Simulation summary

Calculations on tetragonal ordered NaBr0.5Cl0.5 in No. 123 with HSE yield a theoretical band gap of 5.9 eV.